Simulation summary

According to DFT-PBEsol, SrInCrO4 in I4mm (remark: not the ground state) has an energy of formation of -2.0 eV per atom.

At the DFT-PBE level, tetragonal Fe3Co2Pd in P4/mmm, No. 123 shows a volume of 12 Å³ per atom.